Calculated properties

MgBeCd4Zn2Te8 (space group Cm) was studied in PBEsol, where its hole mass (harmonic mean over directions) equals 0.242 m_e and its energy of mixing from MgCd2ZnTe4 and BeCd2ZnTe4 in the P3m1 structure equals -4.504 meV/atom.
A (010) slab of Ba2IrO3 (space group Immm, No. 71) (8.0 Å film) was studied in HSE03, where its calculated band gap equals 0.00 eV.
Arsenic on the aluminum site (3-fold site) in NiAl3 (space group Pnma, No. 62) (1 in 24) was studied in HSE06, where its substitution energy equals 0.75 eV.
Neutral palladium on the yttrium site (8-fold site) in Y3Ir2Pd (space group Cmmm, No. 65) (24-atom cell, from the pure elements) was studied in PBEsol, where its formation energy equals 1.61 eV.
Within HSE06, DyCuSn (space group P6_3mc, No. 186) is found to have a calculated band gap of 0.00 eV.
Ru substituting for Y in Y2C3N6 (space group C2/m) (1 in 6) was studied in PBEsol, where its substitution energy equals 8.18 eV.
A (010) slab of V2Se3 (space group P2_1/m, No. 11) (6.5 Å film) was studied in PBEsol+DMFT, where its largest lasting moment of a d shell in the paramagnet equals 0.683 μB, its largest instantaneous moment of a d shell equals 1.987 μB and its mass enhancement of the quasiparticles equals 1.693.
Within SevenNet-l3i5 (machine-learned potential), the (11-20) surface of CsTiO6I (space group P312) (10.4 Å film) is found to have a surface energy of 0.48 J/m2.
Within vdW-DF-C09, a (110) slab of HfZr2Zn3 (space group P4/mmm, No. 123) (11.6 Å film) is found to have a work function of 3.65 eV.
A (010) slab of Mg2CdS3 (space group Fdd2, No. 43) (6.0 Å film) was studied in HSE06, where its ionization energy equals 6.71 eV.
The (100) surface of Ti4Nb2CN5 (space group C2/m) (9.1 Å film) was studied in r2SCAN+D3(BJ), where its work function equals 3.08 eV.
Within r2SCAN+SOC, ordered Sc2Te0.75Se0.25 (space group Amm2, No. 38) (remark: doubtful: it includes the strain energy of another functional's geometry) is found to have an energy of mixing from Sc2Te and Sc2Se in the I4/mmm structure of 14.53 meV/atom.
Within PET-MAD-S 1.6 (machine-learned potential), a (10-10) slab of Sc2As (space group P-62m, No. 189) (6.3 Å film) is found to have a surface energy of 1.21 J/m2.
Within HSE06, a (101) slab of Au5Zn4Ge (space group P4/mmm, No. 123) (6.3 Å film) (remark: doubtful: it includes the strain energy of another functional's geometry) is found to have a surface energy of 0.81 J/m2.
A (110) slab of Sc3AgIn2 (space group P4/mmm, No. 123) (9.5 Å film) was studied in r2SCAN+SOC, where its surface energy equals 1.13 J/m2.
Zr3GaN (space group Cmcm, No. 63) was studied in PBEsol, where its density of states within about 0.4 eV of the Fermi level equals 0.604 states/eV per atom.
Gd substituting for Ca in Ca2SnO4 (space group Pbam) (1 in 8) was studied in PBEsol, where its lattice constant a equals 5.748 Å, its lattice constant b equals 9.674 Å, its lattice constant c equals 3.303 Å, its mean distance from the doped site to its 7 nearest neighbours equals 2.388 Å and its change in volume per atom equals 1.594 %.
Within rVV10, phosphorus on the sulfur site (next to 2 Hf and 1 V) in Hf2ZrVS8 (space group P2/m, No. 10) (1 in 16) is found to have a density of states within about 0.4 eV of the Fermi level of 0.195 states/eV per atom, a spin polarisation near the Fermi level of 61.60 %, a net spin moment of the cell of 1 μB and a largest spin moment on one atom of 0.962 μB.
Within HSE06, Zn2NI (space group Pnma, No. 62) is found to have a calculated smallest direct gap of 2.906 eV.
Mg5S3Te2 (space group Immm) was studied in PBEsol, where its bulk modulus equals 63 GPa.
Tungsten on the tantalum site in Zr3Ta2C5 (space group C2/m, No. 12) (1 in 6) was studied in HSEsol+SOC, where its density of states within about 0.4 eV of the Fermi level equals 0.230 states/eV per atom.
A (001) slab of Au4Al (space group P2_13, No. 198) (3.5 Å film) was studied in HSE06 (remark: doubtful: it includes the strain energy of another functional's geometry), where its surface energy equals 0.90 J/m2.
Ti12SnPb3 (space group Imm2, No. 44) was studied in PET-MAD-S 1.6 (machine-learned potential), where its transverse speed of sound in a polycrystal equals 1.934 km/s and its elastic Debye temperature equals 245.4 K.
A (11-20) slab of trigonal Li2ZrF6 (7.5 Å film) was studied in HISS, where its electron affinity equals 2.56 eV.
Within r2SCAN, Mg2Ir2Al (space group Immm, No. 71) is found to have a density of states within about 0.2 eV of the Fermi level of 0.375 states/eV per atom.
Within r2SCAN, a (110) slab of RuIr2Co (space group P4/mmm, No. 123) (5.7 Å film) (remark: doubtful) is found to have a work function of 5.10 eV.
Within PBEsol, a (11-20) slab of Y3AuZn2 (space group P-3m1, No. 164) (7.5 Å film) is found to have a surface energy of 1.16 J/m2.
Within GAM, chlorine on the oxygen site (site 1 of 4) in CoP2O7 (space group C2, No. 5) (1 in 21) is found to have a net spin moment of the cell of 14 μB and a largest spin moment on one atom of 3.066 μB.
A neutral platinum vacancy (site 4 of 4) in NbPt9Zn2 (space group P4/mmm, No. 123) (24-atom cell, from the pure elements) was studied in r2SCAN, where its formation energy equals 1.68 eV.
The (100) surface of Pb4GeTe5 (space group I4) (15.0 Å film) was studied in HISS, where its calculated band gap equals 1.51 eV.
arsenopyrite-type RhSb2 was studied in r2SCAN+SOC (remark: doubtful: it includes the strain energy of another functional's geometry), where its formation energy equals -0.50 eV/atom.
Ti3MoRuCo (space group P4mm, No. 99) was studied in r2SCAN, where its lattice constant a equals 3.062 Å and its lattice constant c equals 9.188 Å.